Simulation summary

r2SCAN meta-GGA gives the (010) facet of YSF [Cmcm] a specific surface energy of 0.41 J m-2.
r2SCAN meta-GGA predicts that Bi$_{7}$SnRu$_{16}$O$_{48}$ [Cm] has a formation energy per atom of -1.17 eV/atom.
a hydrogen-like model (on r²SCAN+rVV10's band mass) gives a Cu$_{Hg}$ center in Hg$_{2}$BeTe$_{3}$ [Cmc2$_{1}$] (remark: a hydrogen-like estimate) an E$_{A}$ − E$_{V}$ of 0.02 eV and an ionisation energy of the defect's deepest level with respect to the closer band edge of 0.02 eV.
r²SCAN0 predicts that Sr$_{24}$Hf$_{5}$SbO$_{36}$ [P-3] has a computed E$_{gap}$ of 1.96 eV.
r²SCAN+rVV10 gives the (101) facet of ScSe$_{3}$ [P2$_{1}$/m] a specific surface energy of 0.36 J m-2.
r2SCAN meta-GGA predicts that the (101) facet of Zr$_{3}$Pt$_{4}$Sb$_{4}$ [I-42m] (remark: may be polar) has a specific surface energy of 1.42 J m-2.
r2SCAN meta-GGA predicts that V$_{8}$GaC$_{4}$ [P-3m1] has a bulk elastic modulus of 219 GPa.
r²SCAN+rVV10 gives Ga4GeSb2Te [I-42m] a m*$_{DOS}$,e of 0.18 m_0, a hole DOS mass of 0.77 m_0, a smallest splitting between the lowest and next conduction bands near the conduction band minimum of 0.45 eV, an effective electron mass m$_{n}$* in the direction of lowest mass of 0.12 m_0, a heaviest principal electron mass of 0.13 m_0 and an energy separation between the CBM and the opposite-spin conduction band edge of 0.00 eV.
HSE06 hybrid DFT gives SrPb$_{3}$S$_{4}$ [R-3m] a formation energy per atom of -1.00 eV/atom.
a learned potential, on slabs that it relaxed and DFT didn't predicts that Li7Ba2NiN4 [Imm2] has an area-weighted surface energy of the Wulff shape (MLIP-relaxed slabs, no DFT relaxation) of 0.77 J m-2, a relative area of the predominant {hkl} family on the equilibrium crystal shape (ECS), from MLIP-optimized slabs without DFT reoptimization of 26 %, a flatness of the Wulff construction from slabs optimized with a machine-learned interatomic potential and not with DFT of 1.579, an equilibrium crystal shape (ECS) elongation from MLFF-relaxed slabs without DFT relaxation of 1.12 and a Wulff shape sphericity (MLIP-relaxed slabs, no DFT relaxation) of 0.90.
PET-OMAD, anharmonic (SCPH), on a structure that the potential relaxed and DFT didn't gives Ag2SiSe3 [Cmc21] (temperature: 300) a lowest static phonon frequency in the supercell at 300 K (SCPH, machine-learned potential) of 6 cm⁻¹, a lowest cell-doubling ω$_{static}$ (SCPH, 300 K, MLIP) of 6 cm⁻¹, an anharmonicity measure σ including zero-point motion at 300 K from SCPH with a machine-learned potential of 0.34, a vibrational free energy at 300 K from SCPH with a machine-learned potential of -45.7 meV atom⁻¹ and an anharmonicity measure σ^A at 300 K without zero-point motion (SCPH, machine-learned potential) of 0.35.
r²SCAN+rVV10 gives In$_{2}$Te$_{2}$S [Imm2] a bulk elastic modulus of 25 GPa.